According to LDA, Cu$_2$VN$_2$Br (space group P-6m2) has a density of states N(E) averaged over approximately E$_F$ ± 0.2 eV of 0.863 states/eV per atom, a spin polarization ratio near the Fermi energy of -1.05 % and a maximum atom-resolved spin moment of 0.088 μB.
At the r2SCAN level, HfMo$_5$CN$_5$ (space group P3m1) (-1.5% equibiaxial strain in (11-20)) shows a lattice parameter a of 2.869 Å, a cell parameter along the c axis of 16.86 Å, a ρ of 10.09 g/cm3, a mean NN distance of 2.166 Å, a smallest first-neighbour distance of carbon of 2.152 Å and a maximum first-shell bond length around carbon of 2.185 Å.
At the SevenNet-0 (machine-learned potential) level, hexagonal TiB$_2$ (-1% equibiaxial strain in (11-20)) shows a strain energy of 2.393 meV per atom and a mean in-plane normal stress in the tension-positive convention of -4.522 GPa.
According to PBEsol, Mg2MoN2Cl (space group P-6m2) has a calculated band gap of 0.00 eV.
At the PBEsol level, Rb$_2$PdBr$_4$ (space group P4/mmm) shows a cell volume per atom of 36.3 Å3/atom.
At the PBE level, ZnTe (remark: doubtful) shows a static dielectric constant ε$_0$ of 12.1. As measured, ZnTe (F-43m) has a static permittivity of 10.1 (zincblende, single crystal).
According to GFN1-xTB (tight binding), Al$_5$P$_3$As$_2$ (space group Imm2) has a min. optical phonon freq. at Γ (imag. as negative) of 61.75 cm⁻¹.
According to r2SCAN, LiBiV4O12 (space group P-1) (at 10 GPa) (remark: doubtful) has a CBM effective mass of 2.15 m_0.
According to r2SCAN, Ti$_2$SiGeO$_8$ (space group Immm) has a CBM effective mass of 0.75 m_0.
At the PBEsol level, CdZnS2 (space group P3m1) shows a hole effective mass m$_h$* harmonically averaged over directions of 0.383 m_0, a Hill-averaged shear modulus G$_H$ of 23.29 GPa, a VRH-averaged elastic modulus E of 62.64 GPa, an elastic tensor component C$_{11}$ of 95.55 GPa and an elastic tensor component C$_{12}$ of 51.70 GPa.
According to LAK, NaAs (space group P4/mmm) has a calculated band gap of 0.00 eV.
According to PBE, Co$_5$PdNi (space group Cm) has a ΔE$_f$ of 0.05 eV per atom.